crystal  symmetry  system  method  remark  result
Al3Ti  I4/mmm  (100) surface, axes: 3.8 × 3.8 × 8.6 Å  optB88-vdW//rev-vdW-DF2  not checked against measurements  work function 4.53 eV
gaseous Ti(NHMe)(OMe)3  -  name: trimethoxo(methylamido)titanium  ωB97M-V without VV10//ωB97X-D3(BJ)  -  dipole moment 0.70 D
H2 on the rutile SnO2(110) facet, hydroxylated with 4.7 terminal and 4.7 bridging OH per nm²  -  molecular adsorption, coverage 0.78 nm⁻²  r2SCAN+rVV10  -  shortest nonbonded distance from adsorbate H to surface H 2.32 Å; largest change in H-H bond length on adsorption 0.003 Å
clean AlN(10-10) surface  -  etch step CH3Cl(g) → CH3 (on 1 Al and 1 N) + Cl (on 1 Al) (CH3Cl breaking its C-Cl bond), 0.93 nm² supercell  transition-state theory on rev-vdW-DF2//r2SCAN+rVV10  not checked against measurements  log10 of the rate of crossing the barrier in s⁻¹ (from the gas at 1 Torr, per free site, 250 °C) -0.3; log10 of the rate of crossing the barrier in s⁻¹ (from the gas at 1 Torr, per free site, 600 °C) 1.0; log10 of the rate constant of crossing the barrier in s⁻¹ (from the adsorbed state, 25 °C) -6.5; log10 of the rate constant of crossing the barrier in s⁻¹ (from the adsorbed state, 250 °C) 1.6; log10 of the rate constant of crossing the barrier in s⁻¹ (from the adsorbed state, 600 °C) 6.0
amorphous In-Zn-O with In:Zn = 1:1  -  O atom (bonded to 1 In and 3 Zn; 2.56 Å from the defect) at interstitial H (charge +1; as a hydroxyl; nearest metals Zn at 2.4 Å, In at 2.5 Å, Zn at 2.6 Å, In at 2.7 Å and Zn at 2.7 Å)  HSE06 on r2SCAN geometries  such values missed their lab check; a learned potential made the glass; includes a lasting rearrangement of the glass  quadrupole coupling C_Q of ¹⁷O -2.78 MHz
substitutional ruthenium on an titanium site in a-Ti42Si8N50  -  average over sites  RPBE on r2SCAN geometries  not checked against measurements; a learned potential made the glass; some hops don't start from their lowest state; some hops differ from the host atom's; the electronic state varies in some hops; other atoms move most in some hops; sites were chosen for an easy hop of the host's atom  activation energy of the vacancy hop relative to Ti's own (barrier difference less binding) 0.05 eV
gaseous Rh(CO)2  -  name: dicarbonylrhodium  binary-encounter-Bethe (BEB) theory on Hartree-Fock orbitals with an ωB97M-V threshold  not checked against measurements; its ionization threshold is unsure; Hartree-Fock's electronic state may differ from DFT's  peak total electron-impact ionization cross section 11.1 Å²; electron energy at the peak of the ionization cross section 88 eV
shorted FeCAP made of (001)-oriented Pca21 Hf0.5Zr0.5O2 and (111)-oriented, titanium-terminated TiN electrodes  -  8 cation planes thick, ordered alloy, rock-salt TiN strained to fit the film, abrupt single-domain model, polarization counted from cubic fluorite, with 1/2 O added for each outermost cation at its top interface, polarized away from the top interface, planes counted from the interface that the polarization points away from  r2SCAN+rVV10  not checked against measurements; the film became distorted at an interface  density of states at the Fermi level in cation plane 1 0.11 per eV per cation; density of states at the Fermi level in cation plane 2 0.012 per eV per cation; density of states at the Fermi level in cation plane 3 0.0013 per eV per cation; density of states at the Fermi level in cation plane 4 0.00041 per eV per cation; density of states at the Fermi level in cation plane 5 0.0019 per eV per cation; density of states at the Fermi level in cation plane 6 0.020 per eV per cation
the aqueous equilibrium [Cu(NH3)2(H2O)4]²⁺ ⇌ [Cu(NH3)2(OH)(H2O)2]⁺ + H2O + H⁺  -  -  ωB97M-V/SMD//B3LYP-D4 with no outer waters and a literature proton hydration energy  this method missed its lab check; the method's mean absolute error on like measurements is 4.1 log units  pKa at 25 °C 6.0; standard Gibbs energy of reaction at 25 °C 34.4 kJ/mol
Y in place of Zr at the 180° domain wall on (100) in polar orthorhombic (Pca21) ZrO2  -  with the tetragonal pattern reversed and the polar layers in register, charge -1, defect at (0, 0, 0) of the non-polar parent's cell, one defect per 51 Å² of wall, wall moving with oxygen crossing the cation plane  r2SCAN on r2SCAN+rVV10 geometries  not checked against measurements  barrier for the same area of wall without the defect 0.071 eV
gaseous FeI(CO)4  -  name: tetracarbonyliodoiron  PBE0-D3(BJ)//ωB97X-D3(BJ)  not checked against measurements; the double hybrid and the other functionals disagree  adiabatic electron affinity 2.59 eV
gas-phase dissociation TaF4(OSiMe3)⁻ → TaF4 + OSiMe3⁻  -  -  ωB97M-V//ωB97X-D3(BJ)  not checked against measurements  dissociation energy at 0 K 3.35 eV
the reaction cyclo[CH(SiI3)CHCHCHCH]* → (Cp)* + SiI3* on Si-terminated C49-TiSi2(021) (axes a < c < b)  -  -  rev-vdW-DF2  not checked against measurements; the surface itself rearranges; an adsorbate has partly split  reaction energy (each species adsorbed separately) -0.53 eV
H-covered Si(111)  -  reaction BCl3(g) + H* → BCl2* + HCl(g) (exchange with a surface group; the two bonds swap partners) at a surface Si atom, 1.15 nm² cell  transition-state theory on RPBE//r2SCAN+rVV10  not checked against measurements  log10 of the rate of crossing the barrier in s⁻¹ (from the gas at 1 Torr, per free site, 400 °C) -14.3; log10 of the rate of crossing the barrier in s⁻¹ (from the gas at 1 Torr, per free site, 600 °C) -10.5; log10 of the rate of crossing the barrier in s⁻¹ (from the gas at 1 Torr, per free site, 800 °C) -8.0; log10 of the rate of crossing the barrier in s⁻¹ (from the gas at 1 Torr, per free site, 1000 °C) -6.3
gas-phase dissociation Ni(CO)2(CNMe) → Ni(CO)(CNMe) + CO  -  CNMe: methyl isocyanide  r2SCAN-D4//ωB97X-D3(BJ)  not checked against measurements  bond dissociation energy at 0 K 1.78 eV
4H-polytype SiC(11-20) otherwise covered by H  -  reaction H2(g) + Cl* → H* + HCl(g) (exchange with a surface group; the two bonds swap partners) at a surface Si atom, co-adsorbed H on an adjacent C, slab supercell with 1.07 nm² surface area per side  ωB97M-V//r2SCAN+rVV10 with a CCSD(T) cluster correction  not checked against measurements  activation barrier (from the adsorbed state) 2.51 eV; transition-state energy (relative to the separated reactants) 2.44 eV; reverse barrier (from the adsorbed products) 1.63 eV
LiNbO3-type lithium tantalate  -  Sb incorporated on the Ta sublattice  HSE06  -  distance from the Sb atom to its nearest neighbour, O (charge +2) 1.89 Å; displacement of the Sb atom from the lattice site (charge +2) 0.18 Å; distance from the Sb atom to its nearest neighbour, O (charge 0) 1.95 Å; displacement of the Sb atom from the lattice site (charge 0) 0.05 Å; distance from the Sb atom to its nearest neighbour, O (charge -2) 2.15 Å; displacement of the Sb atom from the lattice site (charge -2) 0.04 Å
cubic scandium trialuminide  Pm-3m  Al lattice sites left vacant at random, 5.8 defects per 100 lattice sites, i.e. 8% of the Al sublattice  PBEsol  -  root-mean-square displacement of the atoms from their lattice sites 0.03 Å; largest principal strain against the perfect crystal at equal volume (in any cell, uncertain by up to 2 points) 0.2 %
RuAl  Pm-3m  step along [010] on the Al-ended (100) surface, unreconstructed, one layer high, from the vicinal (401) surface with terraces 11.9 Å wide, second lowest-energy edge termination in PBEsol at midway chemical potentials, whose least coordinated atom is Al with 8 neighbours, with 0.5 fewer Al atoms per period than the crystal and its terraces would have  RPBE on rescaled PBEsol geometries  the same calculation in r2SCAN+rVV10 missed its lab check  step formation energy per period (chemical potentials midway between the pure elements' limits) 955 meV; step formation energy per length (chemical potentials midway between the pure elements' limits) 316.3 meV/Å; step formation energy per period (Ru-rich, at pure Ru's chemical potential) 641 meV; step formation energy per period (Al-rich, at pure Al's chemical potential) 1270 meV
alumina  -  oxygen recoil atom, corundum-type, 4-fold Al coordination, 190-atom cell, T = 0 K, single 46.9 eV recoil event along [0.96 -1 0.04 0.74], 29° from the vector to a bonded neighbor, aimed to pass 0.8 Å from the O atom 2.6 Å ahead  r2SCAN molecular dynamics  -  potential energy over the perfect crystal's (at 28.35 fs) 28.17 eV; potential energy over the perfect crystal's (at 42.49 fs) 32.57 eV; potential energy over the perfect crystal's (at 63.22 fs) 33.50 eV; potential energy over the perfect crystal's (at 92.59 fs) 27.01 eV; potential energy over the perfect crystal's (at 139.61 fs) 25.88 eV; potential energy over the perfect crystal's (at 211.01 fs) 24.00 eV
Ti(HN(CH3)2)Cp(NH) adsorbed on N/Ti-terminated TiN(100)  -  -  rev-vdW-DF2  -  shortest bond from adsorbate Ti to surface N 2.05 Å; shortest bond from adsorbate Ti to surface Ti 2.84 Å; shortest bond from adsorbate N to surface Ti 2.04 Å; longest Ti-N bond length within the adsorbate 2.36 Å; longest C-N bond length within the adsorbate 1.49 Å; longest Ti-C bond length within the adsorbate 2.45 Å
V2CAs MAX phase  -  r²SCAN geometry  r2SCAN+SOC  -  mean Fermi velocity 3.89 ×10⁵ m/s
a-TiO2 (4.1 OH/nm²)  -  reaction MoCp2H2 → MoH(C5H5)2* + H* (MoCp2H2 = bis(cyclopentadienyl)dihydridomolybdenum), surface cell area 1.46 nm², p = 10 Pa  transition-state theory on rev-vdW-DF2//r2SCAN+rVV10  this method missed its lab check on sticking probabilities; one patch of a glass that a learned potential made; with estimated vibrations  log10 of the rate constant of the reaction from the adsorbed state in s⁻¹ (250 °C) -3.5
amorphous Ga-Zn-O with Ga:Zn = 5:1  -  Ga atom (bonded to 4 O; 2.39 Å from the defect) at an O vacancy (charge +2; the missing O was bonded to 3 Ga and 1 Zn; nearest metals Ga at 1.9 Å, Zn at 2.4 Å, Ga at 2.4 Å, Ga at 2.5 Å and Ga at 3.2 Å)  LAK on r2SCAN geometries  such values missed their lab check; a learned potential made the glass  quadrupole coupling C_Q of ⁷¹Ga -13.4 MHz
gas-phase dissociation SiI(OMe)3 → SiI(OMe)2 + OCH3  -  -  PBE0-D3(BJ)//ωB97X-D3(BJ)  not checked against measurements  bond dissociation energy at 0 K 4.80 eV
*BH3 + *F → *BH2 + *HF on Mo(321)  -  -  harmonic transition-state theory on rev-vdW-DF2  this method missed its lab check on barriers  log10 of the forward rate constant in s⁻¹ (200 °C, per site at unit coverages) -4.6; log10 of the forward rate constant in s⁻¹ (300 °C, per site at unit coverages) -1.4; log10 of the forward rate constant in s⁻¹ (400 °C, per site at unit coverages) 0.8; log10 of the backward rate constant in s⁻¹ (300 °C, per site at unit coverages) 10.9
clean Pd(111)  -  etch step SF6(g) → F (on 1 Pd) + F (on 3 Pd) + SF4 (on 1 Pd), where the SF4 is held only through its F, with no bond from its S to the surface (SF6 breaking its S-F bond), surface unit cell of 1.05 nm²  rev-vdW-DF2//r2SCAN+rVV10  not checked against measurements; its electronic state is in doubt  activation barrier (from the adsorbed state) 0.55 eV; transition-state energy (relative to the separated reactants) 0.37 eV; reverse barrier 1.10 eV; overall barrier (largest rise from any state to a later one) 0.55 eV
wurtzite BeO  P63mc  F on O's site next to a vacancy of O, charge +1, atom: F with 4 Be at 1.75 to 2.09 Å, part of the defect  r²SCAN  -  Bader charge of F (ground state) -0.95 e
Ti-doped Σ3 (111)[1-10] symmetric tilt grain boundary of fcc Rh  -  1 solute atom per 0.75 nm²  RPBE  the same calculation in r2SCAN missed its lab check  segregation energy from a substitutional site in bulk Rh (negative if bound) (most stable site) -0.08 eV
bare W(110)  -  reaction [C5H4N]* + Hf(NMe2)4 → NMe2* + [C5H4N]Hf(NMe2)3* (Hf(NMe2)4 = tetrakis(dimethylamido)hafnium) at a full inhibitor layer of pyridine (bound by pyridine → C5H4N* + ½ H2; 4.7 per nm²), less one molecule per cell,, 1.48 nm² cell, gas at 10 Pa  transition-state theory on rev-vdW-DF2//r2SCAN+rVV10  not checked against measurements; from a constrained structure, not a true saddle; the true top may be higher; with estimated vibrations  log10 of the rate constant of the reaction from the adsorbed state in s⁻¹ (250 °C) -5.6
amorphous InGaZnO4  -  O atom (bonded to 2 In, 1 Ga and 1 Zn at 1.89 to 2.36 Å), defect-free, quenched sample 1  HSE06 on r2SCAN geometries  such values missed their lab check; a learned potential made the glass  quadrupole coupling C_Q of ¹⁷O 1.63 MHz
amorphous In-Ga-Zn oxide (In:Ga:Zn = 3:1:2)  -  O atom (bonded to 3 In and 1 Zn; 3.06 Å from the defect) at an O vacancy (charge +2; the missing O was bonded to 3 In and 1 Ga; nearest metals Ga at 2.2 Å, In at 2.3 Å, In at 2.4 Å, In at 2.5 Å and Zn at 3.2 Å)  LAK on r2SCAN geometries  such values missed their lab check; a learned potential made the glass  quadrupole coupling C_Q of ¹⁷O 3.24 MHz